First-principles data

We ran HSE06+D3 on NbSI2 (C2) (on the lattice of NbSBr2) and found that its theoretical E_g is 1.4 eV.
We ran GW (G0W0 from PBE) on TiGeO₄ (Cmmm) (same cell size and shape as SnGeO₄) and found that its theoretical E_g is 2.3 eV.
When NaHg₂GaSe₃S (Cm) (same cell size and shape as AgHg₂GaSe₃S) is calculated with HSE, the theoretical E_g is 1.4 eV.
We ran HSE on Pt₆Cu₈SnPb (P-1) and found that its theoretical E_g is 0.0 eV.
When FeRh₂Al (P4/mmm) (same cell size and shape as FeRh₂In) is calculated with SCAN+rVV10, the theoretical E_g is 0.0 eV.
When C₁₅H₁₅N₃O₂ (P-1) (P = 3 GPa) is calculated with HSE06+D3(BJ), the theoretical E_g is 1.8 eV.
When Ga₂O₂ClBr (Pmm2) is calculated with DD-PBE0, the theoretical E_g is 4.8 eV.
When Hf4GaO8 (F-43m) is calculated with HSE, the theoretical E_g is 0.0 eV.
When Fe₆Sc₂N (P4/mmm) is calculated with HSE, the theoretical E_g is 0.0 eV.
When Mg6Te5Se (C2/m) is calculated with LAK, the theoretical E_g is 1.0 eV.
We ran B3LYP on CuHgAlSe₃ (Cm) and found that its theoretical E_g is 1.2 eV.
We ran MS2 on Cu₄Cd₂SnSiS₂Se₆ (Cm) and found that its theoretical E_g is 0.3 eV.